amorphous SiO2 with 4.1 OH/nm², tetrakis(dimethylamido)hafnium adsorbed on a full inhibitor layer of pivalic acid (bound by tBuCOOH + OH* → C5H9O2* + H2O; 2.8 per nm²), 1.45 nm² cell / ωB97M-V//r²SCAN+rVV10 (remark: not checked against measurements; one patch of a glass that a learned potential made; the slab has a lower form) / molecular adsorption energy, E(surface + molecule) − E(surface) − E(molecule): -0.84 eV
bare W(110), bis(ethylcyclopentadienyl)ruthenium adsorbed on a full inhibitor layer of acetylacetone (enol) (bound by Hacac → C5H7O2* + ½ H2; 2.7 per nm²), 1.48 nm² cell / r²SCAN+rVV10 (remark: not checked against measurements) / molecular adsorption energy, E(surface + molecule) − E(surface) − E(molecule): -0.79 eV